| formula | space group | measured | method | result |
|---|---|---|---|---|
| V7WO16 | Cm | - | r2SCAN+U | density 5.42 g/cm³; energy above competing phases 1 meV/atom |
| Y2Ti3B2 | P6_3/mmc, No. 194 | - | r2SCAN | density 4.74 g/cm³; energy above competing phases 290 meV/atom; cohesive energy 5.17 eV/atom; states at Fermi level 0.61 per eV per atom |
| Mg2C (dimagnesium carbide) | Fm-3m, No. 225 | density 2.503 g/cm³ (cubic) | r2SCAN | density 2.53 g/cm³; cohesive energy 3.52 eV/atom |
| CaZnUO5 | Pca2_1, No. 29 | - | r2SCAN | density 6.50 g/cm³; energy above competing phases 70 meV/atom; cohesive energy 5.85 eV/atom |
| BiSb2Se5 | C2/m, No. 12 | - | r2SCAN+rVV10 | density 6.22 g/cm³; energy above competing phases 49 meV/atom; cohesive energy 2.97 eV/atom |
| CoFeSe3 | C2/c, No. 15 | - | r2SCAN+rVV10 | density 6.13 g/cm³; cohesive energy 3.87 eV/atom; states at Fermi level 0.317 per eV per atom |
| Cu9Ge | P-1, No. 2 | - | r2SCAN | density 9.09 g/cm³; energy above competing phases 3 meV/atom; cohesive energy 3.89 eV/atom; states at Fermi level 0.28 per eV per atom |
| Fe2HfSe4 | P4_122, No. 91 | - | r2SCAN+rVV10 | density 6.48 g/cm³; energy above competing phases 117 meV/atom; cohesive energy 4.67 eV/atom |
| Y2Mn3P4 | P6_3/mmc, No. 194 | - | r2SCAN+rVV10 | density 5.02 g/cm³; energy above competing phases 86 meV/atom; cohesive energy 4.78 eV/atom; states at Fermi level 0.19 per eV per atom |
| MnCoAl2 | P4/mmm, No. 123 | - | r2SCAN | density 5.62 g/cm³; energy above competing phases 20 meV/atom; cohesive energy 4.20 eV/atom; states at Fermi level 0.33 per eV per atom |
| LiNiB | P2_1/c, No. 14 | - | r2SCAN | density 4.04 g/cm³; cohesive energy 4.50 eV/atom; states at Fermi level 0.26 per eV per atom |
| Sn2VO4F | P-1, No. 2 | - | r2SCAN+rVV10 | density 6.39 g/cm³; energy above competing phases 155 meV/atom; cohesive energy 5.09 eV/atom; states at Fermi level 0.04 per eV per atom |
| LaAgRuO4 | Pmc21 | - | r2SCAN | density 6.69 g/cm³; energy above competing phases 96 meV/atom; cohesive energy 5.35 eV/atom |
| BaCo3(P2O7)2 | P2_1/c, No. 14 | - | r2SCAN+U | density 4.13 g/cm³; energy above competing phases -7 meV/atom |
| Cr3SiTe3 | Cm, No. 8 | - | r2SCAN | density 6.01 g/cm³; energy above competing phases 481 meV/atom; cohesive energy 3.06 eV/atom; states at Fermi level 0.54 per eV per atom |
| V4O5 | I4/m, No. 87 | - | r2SCAN | density 5.23 g/cm³ |